Computed values

According to r2SCAN+rVV10, a single Na adatom on Si(100)-(2×1), with one OH and one H on each dimer, and every OH on the same side of the row (remark: this method missed its lab check on metal adatoms) has an adsorption energy from the free atom, in one structure with a surface group's bond to H opened of 0.286 eV.